With r2SCAN+rVV10, we obtain for trigonal Na6SeS5 (11-20) (P321, No. 150) a surface energy per unit area of 0.42 J m⁻².
Calculations on tetragonal Cd14TiTe16 (001) (P-42m, No. 111) with r²SCAN yield a surface energy per unit area of 0.28 J m⁻².